Calculated properties

We ran r²SCAN on ordered ZrPtSi0.25Ge0.75 in Pm and found that its Zr–neighbour distance averaged over the 15 closest atoms is 3.094 Å.